Calculated properties

[r²SCAN+rVV10] a-SiO2 (4.1 OH/nm²), band of the Si-O stretch of O bonded to Hf and Si (the lower in wavenumber of 2 such; one mode per cell) at the reacting site after the step O-H* + O-Hf(C5H5)(NMe2)2* → (O)2Hf(C5H5)(NMe2)* + HNMe2 (earlier: HfCp(NMe2)3 binds at O-H and loses NMe2 as HNMe2), 1.5 nm² surface cell (remark: such values missed their lab check in r2SCAN+rVV10; one small patch, and a learned potential made the glass; the product may have lower forms): vibrational frequency in the harmonic approximation = 931 cm^-1, vibrational wavenumber in the harmonic approximation with hydrogen exchanged for deuterium = 931 cm^-1
[PBEsol ΔSCF on r²SCAN+rVV10 geometries] bare Co(0001), surface Co atom (bonded to 9 Co, and to N and 3 Si of the adsorbate; level with the adsorbate-free surface's top heavy atom) beside reacted trisilylamine (split into H8NSi3 (on Co) and H (on Co)), coverage 1.19 per nm² (remark: its lab check passed, but had no case like this; its calibration, in a metal, may not carry over; other products may be lower; about the mean of a spin-split line): EB(Co 2p3/2) (EF = 0, calibrated to one experimental line) = 778.33 eV
[rev-vdW-DF2] reaction Ir(acac)* → Ir* + acac* on Ir(111), acac: acetylacetonate (remark: this method puts whole depositions too far uphill): reaction energy for separately adsorbed reactants and products = 0.53 eV
[RPBE//r²SCAN+rVV10] otherwise H-covered AlN(0001)-2×2 with N adatoms, reaction Cl* + H* → HCl(g) (recombinative desorption) at an adatom and the nearest rest atom (N-H and Al-Cl), 1.00 nm² cell (remark: r2SCAN+rVV10 missed its lab check on barriers; no saddle was found): forward reaction barrier, Ea,fwd = 4.20 eV
[LAK on r²SCAN geometries] a-InGaZnO4, O atom (bonded to 2 In, 1 Ga and 1 Zn; 2.45 Å from the defect) at an O vacancy holding one H (charge -1; as H on metal; the missing O was bonded to 2 In, 1 Ga and 1 Zn; nearest metals In at 2.1 Å, Ga at 2.1 Å, Zn at 2.2 Å, In at 2.3 Å and Zn at 3.3 Å) (remark: such values missed their lab check; a learned potential made the glass; it may ionize in a larger cell; metals trap two of the electrons, and in HSE06 such forms are almost never as stable as charge +1): ¹⁷O quadrupole coupling constant (C_Q) = 2.16 MHz
[RPBE//rev-vdW-DF2] reaction Ta(N(CH3)2)* → Ta(CH3NCH2)* + H* on Si-terminated TaSi2(10-12) (remark: this method puts whole depositions too far uphill): reaction energy for separately adsorbed reactants and products = 0.32 eV
[optB88-vdW//r²SCAN+rVV10] hydroxylated monoclinic ZrO2(-111), with 4.5 bridging OH per nm², reaction C3H9OSi* + H* → C3H10OSi at a full inhibitor layer of (dimethylamino)trimethylsilane (bound by SiMe3(NMe2) + H* → SiC3H9* + C2H7N; 3.0 per nm²), 1.33 nm² cell (remark: r2SCAN+rVV10 missed its lab check on layers' densities and losses): activation energy (E_act) = 0.49 eV, heat of reaction at the DFT energy level (ΔE), to adsorbed products = 0.47 eV, reaction energy including product desorption = 1.99 eV, E_des of the gaseous product = 1.52 eV
[r²SCAN+rVV10] Ru_3/α-Al2O3(0001) (clean surface), lowest-energy structure found, unreacted with the surface (remark: this method missed its lab check; the flat form isn't level): average adatom–adatom binding energy per atom of the cluster, isolated-adatom reference (positive = attractive) = 1.70 eV, detachment energy of one atom to an isolated adatom = 2.71 eV, E/atom above the bulk metal = 3.12 eV, average energy per atom needed to remove all atoms of the cluster from the surface to vacuum as free atoms = 3.55 eV